Computed values

Crystal; Space group; Theory; Result
HfPtAg₂O₅; P-1; DFT-r2SCAN; E_f -1.46 eV/atom
TiGa₂MgO₆; Imma; DFT-r2SCAN; E_f -2.61 eV/atom
Ga₅Cu₂O₂N; Cc; DFT-r2SCAN; "mass density 6.31 g cm⁻³; formation energy with respect to competing phases 59 meV/atom; cohesive energy 4.07 eV/atom"
BiSr₂Ba₂SbTe; Pmc2₁; r2SCAN+rVV10; "mass density 5.00 g cm⁻³; formation energy with respect to competing phases 132 meV/atom; cohesive energy 3.67 eV/atom"